At the PBEsol level, rock-salt HfN (applied [001]–[110] shear of +3.6%) (remark: without LO-TO splitting) shows an ω_max(Γ) of 512 cm-1.

At the PBEsol level, Ti3Mo3Ge2Si (No. 189) (-2% strain applied along the [0001] axis) (remark: without LO-TO splitting) shows an ω_max(Γ) of 458 cm-1.

At the BEEF-vdW level, VIr3 (Pm-3m) (at 6 GPa) (remark: without LO-TO splitting) shows an ω_max(Γ) of 184 cm-1.

According to rev-vdW-DF2, CuYTe2 (R3m) (remark: without LO-TO splitting) has an ω_max(Γ) of 220 cm-1.

At the PBEsol level, BeOsPb (No. 107) (remark: without LO-TO splitting) shows an ω_max(Γ) of 465 cm-1.

According to PET-OMat-S (machine-learned potential), HfAu5 (P-62m) (remark: without LO-TO splitting) has an ω_max(Γ) of 133 cm-1.

At the PET-OMat-S (machine-learned potential) level, Zr2Al (No. 140) (remark: without LO-TO splitting) shows an ω_max(Γ) of 383 cm-1.

According to MACE-MPA-0+D3(BJ) (machine-learned potential), Ba2HfZrO6 (No. 225) (-3% (001) biaxial strain) (remark: without LO-TO splitting) has an ω_max(Γ) of 863 cm-1.

At the LDA level, Au3VSe4 (No. 215) (remark: without LO-TO splitting) shows an ω_max(Γ) of 283 cm-1.

At the SOGGA level, RbScS2 (P63/mmc) (remark: without LO-TO splitting) shows an ω_max(Γ) of 365 cm-1.

According to HSE06, SrCaPd2Si2 (No. 99) (remark: without LO-TO splitting) has an ω_max(Γ) of 271 cm-1.

According to HISS, KAsS2 (No. 164) (remark: without LO-TO splitting) has an ω_max(Γ) of 298 cm-1.